First-principles data

* RhCd2 in P4/mmm: r²SCAN E_form -0.20 eV atom⁻¹
* rock-salt PrAs: GGA-PBE E_form -1.50 eV atom⁻¹ [experimental value: formation enthalpy -1.59 eV/atom (NaCl structure)]
* Cs3Tl3Cr2Te6 in P-62m: r²SCAN E_form -0.65 eV atom⁻¹
* CuAgS in No. 63: r²SCAN E_form -0.17 eV atom⁻¹
* PdReCl6 in R-3: r2SCAN+rVV10 E_form -0.82 eV atom⁻¹
* Co6Li11O18 in No. 43: r2SCAN+U E_form -1.59 eV atom⁻¹
* TbHfN2F in P3m1: r²SCAN E_form -2.43 eV atom⁻¹
* IrB in P-6m2: r²SCAN E_form -0.21 eV atom⁻¹